Calculated properties

When the gas-phase protolysis Nb(CH3O)Cl4 + CH3OH → Nb(CH3O)2Cl3 + HCl is calculated with transition-state theory with Eckart tunneling on ωB97M-V//ωB97X-D3(BJ) (remark: this method missed its lab check on rates; overstated, as the saddle lies below the reactants), the log10 of the high-pressure-limit rate constant (cm³ molecule⁻¹ s⁻¹) at 100 °C is -13.8, the log10 of the high-pressure-limit rate constant (cm³ molecule⁻¹ s⁻¹) at 200 °C is -14.0, the log10 of the high-pressure-limit rate constant (cm³ molecule⁻¹ s⁻¹) at 300 °C is -14.0 and the log10 of the high-pressure-limit rate constant (cm³ molecule⁻¹ s⁻¹) at 400 °C is -14.1.
We ran LC-ωPBE-D3(BJ)/SMD//B3LYP-D4 on the aqueous SiF3-OSiH3 + OH⁻ reaction (Si–O cleavage, SiO2 cluster model) (4 further explicit waters, etchant at 1 mol/L, an alternative to the lowest path found, associative path) (remark: this method missed its lab check; rough, as a constrained structure stands in for a saddle) and found that its ΔG‡ at 25 °C (maximum rise in G from the reactants or any prior minimum) is 62.3 kJ mol⁻¹.
When the short-circuited CoSi2/o-Hf0.5Zr0.5O2/CoSi2 heterostructure (polar Pca2_1 phase, Si-terminated electrodes, all layers (001)-oriented) (8 cation planes thick, ordered alloy, fluorite-type CoSi2 strained to fit the film, abrupt single-domain model, polarization counted from cubic fluorite, with 1 O added for each outermost cation at its top interface, polarized away from the top interface) is calculated with LDA on r2SCAN+rVV10 geometries (remark: not checked against measurements; the electrode is strained by up to 5.1%), the out-of-plane electric field in the film (negative when opposite to the polarization) is 0.3 MV/cm.
We ran harmonic transition-state theory on RPBE//rev-vdW-DF2 on the reaction Ru(acac)2(CO)2* + O* → Ru(acac)2(CO)* + CO2* on Ru(10-15) precovered with 5.9 O per nm² (1.69 nm² cell, acac: acetylacetonate) (remark: the layer rearranges into a higher form than its reference, and a lower one may exist; the search may have missed a lower arrangement of the layer; the barrier may be too low, as DFT didn't follow the whole path; DFT didn't follow the whole path; may be too fast, as any rise to the separated fragments isn't counted) and found that its log₁₀(k_1/s⁻¹), forward step, per site with θ = 1 for each adsorbed reactant, T = 200 °C is -5.0, its log₁₀(k_1/s⁻¹), forward step, per site with θ = 1 for each adsorbed reactant, T = 300 °C is -1.7 and its log₁₀(k_1/s⁻¹), forward step, per site with θ = 1 for each adsorbed reactant, T = 400 °C is 0.6.
We ran PBEsol on HSE06 geometries on Hg on Si's site in 4H-SiC (P63mc) (4H polytype, charge 0, spin 1, on the hexagonal site of Si, about Cs symmetry, nucleus: C with 4 Si at 1.88 to 1.90 Å, 5.49 Å from the atom with the most spin, mean of 2 alike) and found that its ¹³C isotropic hyperfine parameter a_iso is 4.20 MHz, its dipolar ¹³C hyperfine coupling constant T (A∥ = a_iso + 2T) is 4.09 MHz and its N↑ − N↓ in the atom's Voronoi cell is 0.075 electrons.
We ran rev-vdW-DF2//r2SCAN+rVV10 on the reaction O-H* + SiCl4 + NMe3 → O-SiCl3* + NMe3·HCl (first ligand exchange) on (101)-oriented alpha-cristobalite SiO2 with a silanol number of 4.9 OH/nm2 (all single silanols) (1.63 nm² cell) (remark: r2SCAN+rVV10 missed its lab check on barriers; a lower path may exist) and found that its ΔE‡ relative to the adsorbed reactants is 0.74 eV, its E(TS) − E(separated reactants) is -0.57 eV, its ΔE‡_rev (adsorbed products → TS) is 1.80 eV and its maximum rise in energy from any state to a later one on the full reaction and desorption profile is 1.33 eV.
We ran HSE06 ΔSCF on r2SCAN geometries on a metal with a share of the trapped electrons at an O vacancy holding one H (charge -1; with two electrons trapped on metals) in amorphous In-Ga-Zn oxide (In:Ga:Zn = 2:1:3) (remark: not checked against measurements; a learned potential made the glass; most sites may ionize in a larger cell; some sites aren't minima in HSE06; some sites include a lasting rearrangement of the glass; most sites are probably less stable than at charge +1) and found that its 1-standard-deviation spread of the In 3d XPS chemical shift over the 27 sites at which that atom is indium is 0.31 eV and its 1-standard-deviation spread of the Zn 2p XPS chemical shift over the 10 sites at which that atom is zinc is 0.33 eV.
When one impact of a neutral 25 eV Ar atom on reconstructed, unterminated monoclinic HfO2 (001) (incident along the normal, on a line that passes 1.65 Å from O 0.1 Å below the top and 1.17 Å from O 1.7 Å below the top, slab at 0 K, at the moment of the greatest force on the projectile) is calculated with PBEsol on r2SCAN geometries (remark: not checked against measurements; one trajectory, not a mean), the potential energy U, with U = 0 for the slab at rest and the projectile infinitely far away is 7.15 eV.
When the gas-phase protolysis ScCp2Cl + HCOOH → Sc(HCOO)CpCl + CpH is calculated with r2SCAN-D4//ωB97X-D3(BJ) (remark: the same calculation in ωB97M-V missed its lab check on activation energies), the activation enthalpy ΔH‡ at 298 K for the singlet pathway from isolated reactants is -39.8 kJ mol⁻¹.
When an O atom (bonded to 3 Ga; 2.96 Å from the defect) at an O vacancy (charge +2; the missing O was bonded to 3 Ga; nearest metals Ga at 1.4 Å, Ga at 2.0 Å, Ga at 2.3 Å, Ga at 2.7 Å and Ga at 3.3 Å) in amorphous form of Ga2O3 is calculated with DFT-r2SCAN (remark: not checked against measurements; a learned potential made the glass; without the cell's charged background, about 0.2 eV higher per unit of positive charge; with the core hole its sign may differ), the O 1s binding energy shift in the initial-state approximation, relative to the O mean in the pristine film is -0.54 eV and the initial-state O 1s core-level binding energy shift relative to the same atom in the defect-free structure is -0.40 eV.
When Cl at a vacancy trap site in Ag (No. 225) is calculated with DFT-r2SCAN (remark: not checked against measurements), the log₁₀ c_v for 50% Cl trapping at 100 °C (c_v in vacancies per host atom) is -39.7, the log₁₀ c_v for 50% Cl trapping at 400 °C (c_v in vacancies per host atom) is -22.4 and the log₁₀ c_v for 50% Cl trapping at 800 °C (c_v in vacancies per host atom) is -14.4.
When an O vacancy with added NH near the interface of Al2O3 on As-terminated In0.5Ga0.5As(001) (1.0 Å into the amorphous Al2O3 from interface 1, the upper As-terminated (001) face of In0.5Ga0.5As against Al2O3) is calculated with DFT-HSE06 (remark: one site in one model; shallow levels aren't counted), the equilibrium defect charge state across the full band gap of In0.5Ga0.5As is 0.00 e.
When a-SiOₓ, x = 1.5, with a single Ge interstitial (mean over cells' lowest sites) is calculated with PBEsol on r2SCAN geometries (remark: not checked against measurements; the glass is a bond-switching model; charge or spin leaves the guest in some cells; inside a band), the double donor level (2+/+) above E_v is -0.38 eV.
When antipolar Pbca HfO2 co-doped with 12.5% Y and 6.25% Ti on the cation sublattice and charge-compensated by 3.12% vacancies on the O sublattice (stress-free, one quasi-random Hf26Y4Ti2O62 cell) is calculated with DFT-r2SCAN (remark: not checked against measurements), the min(a_pc, b_pc, c_pc) is 5.044 Å, the intermediate pseudocubic lattice parameter is 5.110 Å and the longest pseudocubic axis is 5.242 Å.
When SiCH3(ads) + H(ads) → CH4(ads) + Si(ads) on Si-terminated Mo5Si3(110) is calculated with RPBE//rev-vdW-DF2 (remark: not checked against measurements), the energy of reaction with all species adsorbed separately is 0.60 eV.
We ran r2SCAN+rVV10 on the etch step *W + *OH + HBr(g) → *W-Br + H2O(g) (HBr turning OH into H2O; once the site has reacted with 1 HBr) on bare monoclinic WO3(001) (1.08 nm² cell) (remark: not checked against measurements; other bonds change too) and found that its E_rxn at the best site found, isolated reactants to isolated products is 0.25 eV.